DFT results

[r2SCAN] RbBC₄N₄ (I4₁/a), In_{B}, site fraction 1/4: unit cell dimension a = 7.299 Å, c = 14.64 Å, average distance from the dopant site to its 4 nearest neighbors = 2.149 Å, lattice volume change on a per-atom basis = 5.207 %
[r2SCAN] ordered In₀.₆Ga₀.₄As (C2): unit cell dimension a = 13.21 Å, lattice parameter b = 5.935 Å, c = 9.347 Å